Computed values

A Ga atom (neighbours O at 1.89, 1.90 and 1.92 Å; H at 1.54 Å; nearest metal Ga at 3.10 Å; 1.54 Å from the defect) at interstitial H (charge -1; as H on metal; nearest metals Ga at 1.5 Å, In at 2.5 Å, Ga at 2.8 Å, Ga at 2.9 Å and Ga at 3.2 Å) in amorphous In-Ga-O with In:Ga = 1:5 was studied in LAK on r²SCAN geometries (remark: such values missed their lab check; a learned potential made the glass; usually not the lowest form at this charge; the sign means little, as η is near 1), where its ⁷¹Ga C_Q equals 35.2 MHz and its electric field gradient asymmetry parameter equals 0.89.
Within r2SCAN, a Ga atom (bonded to 4 O; 3.06 Å from the defect) at an O vacancy (charge +2; the missing O was bonded to 4 Ga; nearest metals Ga at 2.0 Å, Ga at 2.1 Å, Ga at 2.5 Å, Ga at 2.7 Å and Ga at 3.1 Å) in amorphous Ga$_{2}$O$_{3}$ (a-Ga$_{2}$O$_{3}$) (remark: such values missed their lab check; a learned potential made the glass) is found to have a ⁷¹Ga C_Q of 8.5 MHz and an electric field gradient asymmetry parameter of 0.18.
Within LAK on r²SCAN geometries, a Ga atom (neighbours O at 1.82, 1.90 and 1.93 Å; H at 1.54 Å; nearest metal Zn at 3.05 Å; 1.54 Å from the defect) at an O vacancy with one H 2.8 Å away (charge -1; as H on metal; the missing O was bonded to 3 Ga; the metals nearest to the vacant site are Ga at 1.5 Å, Ga at 1.6 Å, Ga at 2.3 Å, Ga at 2.9 Å and Ga at 3.1 Å) in amorphous Ga-Zn-O with Ga:Zn = 5:1 (remark: such values missed their lab check; a learned potential made the glass; metals trap two of the electrons) is found to have a ⁷¹Ga C_Q of -23.9 MHz and an electric field gradient asymmetry parameter of 0.69.